Calculated properties

r2SCAN run on Ga4BAs3Sb2 (space group R3m, rhombohedral), neutral H_i, periodic cell with 40 atoms finished: largest displacement of a host atom = 0.640 angstrom
r2SCAN run on Hf3C2Sn MAX phase, neutral B_i, periodic cell with 36 atoms finished: largest displacement of a host atom = 0.204 angstrom
r2SCAN run on SrCuMnSe3 (space group Cmcm), neutral Se interstitial, 36-atom cell finished: largest displacement of a host atom = 0.556 angstrom
rVV10 run on CuSO3 (space group C2/m), neutral O vacancy (3-fold site), 30-atom cell finished: largest displacement of a host atom = 0.776 angstrom
r2SCAN run on Sr2Cu3Se2O2 (space group I4/mmm), neutral Se interstitial, 36-atom cell finished: largest displacement of a host atom = 0.998 angstrom
r2SCAN run on PbSr3Te4 (space group P4/mmm, tetragonal), neutral Sr_i, periodic cell with 32 atoms finished: largest displacement of a host atom = 3.502 angstrom
r2SCAN run on Ag3Ti3S8 (space group R-3m, rhombohedral), neutral Xe_i, periodic cell with 28 atoms finished: largest displacement of a host atom = 3.144 angstrom
r2SCAN run on CaAu7 (space group Fm-3m), neutral Au interstitial, 32-atom cell finished: largest displacement of a host atom = 0.543 angstrom